Q: What does hybrid DFT (HSE06) give for oxygen vacancy near the a-HfO2/a-InGa3Zn2O8 interface (0.7 Å into the amorphous InGa3Zn2O8 from interface 2, total charge +1, reaction: H in the O vacancy → the vacancy + H on a nearby anion) (remark: one path at one site in one model; may include a change elsewhere in the stack; the products have a lower arrangement; not checked against measurements)?
A: The barrier height for the reverse reaction is 0.27 eV and the total-energy change from initial to final state is 0.88 eV.

Task: estimate the PBEsol ΔSCF on r2SCAN geometries result for a Ti atom (bonded to 6 N at 1.88 to 2.41 Å; bonded to the added N; 0.3 Å outside the electrode's outer plane against the amorphous HfO2) at interstitial N (2.1 Å into the amorphous HfO2 from the electrode's outer plane) in a stack of amorphous HfO2 and amorphous SiO2 between TiN(001) electrodes with 1.7 more O per nm² (remark: atoms' shifts narrowly missed their lab check; one small model of the interface; includes a wider rearrangement of the stack).
Answer: Ti 2p core-level shift relative to the same atom in the defect-free structure 0.57 eV, Ti 2p core-level shift in the initial-state approximation, with respect to the same atom in the absence of the defect 0.21 eV and final-state term of ΔE_B(Ti 2p) relative to the same atom in the defect-free model 0.36 eV

Q: What does r2SCAN-D4//ωB97X-D3(BJ) give for the gas-phase EI fragmentation pathway AlF3 + e⁻ → AlF2 + F⁺ + 2e⁻ (remark: not checked against measurements)?
A: The thermodynamic threshold (T = 0 K) is 24.01 eV.

Q: What does r2SCAN+rVV10 give for the reaction SiH2Cl2(g) → SiHCl2* + H* (dissociative adsorption) at the two atoms of one dimer (bare Si and bare Si) on clean Si0.5Ge0.5(001)-(2×1) strained to Si (−2.0%) (2.36 nm² cell) (remark: this method missed its lab check on barriers; one random arrangement of the alloy)?
A: The E_a from the adsorbed state is 0.26 eV, the transition state energy with respect to the isolated reactants is -0.21 eV, the activation energy for the back reaction is 2.12 eV and the energetic span of the reaction path (largest rise from any state to a later one) is 0.26 eV.

Q: What does r2SCAN with HSE06 band edges give for Ti on Y's site in cubic Y2O3 (Ia-3) (on the 8a site with 6 O neighbours at a mean 2.28 Å) (remark: less sure for a partly filled d or f shell; the host's gap may be too narrow; this method missed its lab check)?
A: The trap level E_t − E_v (0/+) is 3.98 eV and the trap depth E_c − E_t (0/+) is 1.67 eV.

Q: What does DFT-PBEsol give for the band of the O-H stretch of hydrogen-bonded OH bonded to Si (the lower in wavenumber of 2 such; one mode per cell) at the reacting site after the step O-H* + O-Hf(C5H5)(NMe2)2* → (O)2Hf(C5H5)(NMe2)* + HNMe2 (earlier: HfCp(NMe2)3 binds at O-H and loses NMe2 as HNMe2) on amorphous SiO2 with 4.1 OH/nm² (1.5 nm² cell) (remark: not checked against measurements; one small patch, and a learned potential made the glass; the product may have lower forms; rough, from few k-points)?
A: The IR intensity per cell summed over both in-plane directions is 1400 km/mol.

Task: estimate the r2SCAN ΔSCF on r2SCAN+rVV10 geometries result for a Hf atom (in C9H24HfN3; bonded to 3 N, and to 3 O of the surface) of the adsorbed product of the step O-H* + Hf(NEtMe)4 → O-Hf(NEtMe)3* + HNEtMe on HfO2(001) (monoclinic, hydroxylated, bridging OH at 7.6 nm⁻²) (coverage 0.95 per nm²) (remark: its lab check passed, but had no case like this; the product may have lower forms; less sure for a transition metal in a compound).
Answer: Hf 4f7/2 chemical shift referenced to the substrate's own Hf 4f7/2 line -0.75 eV, initial-state contribution to the Hf 4f7/2 core-level shift relative to the substrate peak -0.75 eV and final-state (screening) contribution to the Hf 4f7/2 binding energy shift from the substrate line 0.00 eV

Task: estimate the DFT (r2SCAN) result for an O vacancy holding one H in amorphous In-Ga-Sn-Zn oxide (In:Ga:Sn:Zn = 2:1:1:2) (charge -1, with H bonded to Sn at 1.82 Å, In at 1.96 Å, and 2.53 Å from the nearest O) (remark: a learned potential made the glass; this method's wavenumbers just missed their lab check).
Answer: highest harmonic wavenumber of H 1603 cm⁻¹ and Bader charge of H -0.45 e